Simulation summary

(10$\bar{1}$1)-oriented Ni$_{4}$Zn surface [R$\bar{3}$m], slab thickness = 4.3 Å by DFT-PBEsol => net magnetic moment 0.39 μB/atom
(10$\bar{1}$0)-oriented TiZn$_{2}$ Laves phase surface, slab thickness = 13.0 Å by DFT (r2SCAN) => net magnetic moment 0.48 μB/atom